transition-state theory on ωB97M-V//r2SCAN+rVV10 gives bis(cyclopentadienyl)ruthenium adsorbed on a full inhibitor layer of (dimethylamino)trimethylsilane (bound by SiMe3(NMe2) + H* → SiC3H9* + C2H7N; 0.7 per nm²) on methylated amorphous SiO2 (a model of SiOCH), with 2.8 Si-CH3 and 1.4 OH per nm² (1.45 nm² cell) (remark: not checked against measurements; one patch of a glass that a learned potential made; the slab may have a lower form; with estimated vibrations) an Arrhenius activation energy Ea,des for desorption of the intact molecule, T = 250 °C of 0.58 eV, a log10 of the rate coefficient for molecular desorption in s⁻¹ at 150 °C of 9.4, a log10 of the rate coefficient for molecular desorption in s⁻¹ at 250 °C of 10.8 and a log10 of the rate coefficient for molecular desorption in s⁻¹ at 350 °C of 11.6.
transition-state theory on HSE06-D3(BJ)//r2SCAN+rVV10 predicts that tetrakis(dimethylamido)hafnium adsorbed on a full inhibitor layer of pivalic acid (bound by tBuCOOH + OH* → C5H9O2* + H2O; 3.3 per nm²), less one molecule per cell, on amorphous HfO2 with 6.7×10¹⁴ OH/cm² (surface cell area 1.19 nm²) (remark: not checked against measurements; one patch of a glass that a learned potential made; with estimated vibrations) has an Arrhenius activation energy Ea,des for desorption of the intact molecule, T = 250 °C of 1.02 eV, a log10 of the rate coefficient for molecular desorption in s⁻¹ at 150 °C of 6.9, a log10 of the rate coefficient for molecular desorption in s⁻¹ at 250 °C of 9.2 and a log10 of the rate coefficient for molecular desorption in s⁻¹ at 350 °C of 10.8.
transition-state theory on optB88-vdW//r2SCAN+rVV10 predicts that MoOCl4 adsorbed on a full inhibitor layer of (dimethylamino)trimethylsilane (bound by SiMe3(NMe2) → SiC5H14N* + ½ H2; 2.0 per nm²) on bare W(110) surface (surface cell area 1.48 nm²) (remark: not checked against measurements; the inhibitors move aside, over an unknown barrier; with estimated vibrations) has an Arrhenius activation energy Ea,des for desorption of the intact molecule, T = 400 °C of 4.04 eV, a log10 of the rate coefficient for molecular desorption in s⁻¹ at 250 °C of -21.0, a log10 of the rate coefficient for molecular desorption in s⁻¹ at 400 °C of -12.3 and a log10 of the rate coefficient for molecular desorption in s⁻¹ at 550 °C of -6.8.
transition-state theory on r2SCAN+rVV10 gives MoO2Cl2 adsorbed on a full inhibitor layer of pivalic acid (bound by tBuCOOH + NH2* → C5H9O2* + NH3; 3.4 per nm²), less one molecule per cell, on amorphous Si3N4 with 4.3×10¹⁴ cm⁻² NH2 and 4.3×10¹⁴ cm⁻² NH (surface cell area 1.16 nm²) (remark: not checked against measurements; one patch of a glass that a learned potential made; the slab has a lower form; with estimated vibrations) an Arrhenius activation energy Ea,des for desorption of the intact molecule, T = 400 °C of 1.02 eV, a lg(A/s⁻¹) for desorption of the undissociated molecule, T = 400 °C of 19.0, a log10 of the rate coefficient for molecular desorption in s⁻¹ at 250 °C of 9.1, a log10 of the rate coefficient for molecular desorption in s⁻¹ at 400 °C of 11.3 and a log10 of the rate coefficient for molecular desorption in s⁻¹ at 550 °C of 12.7.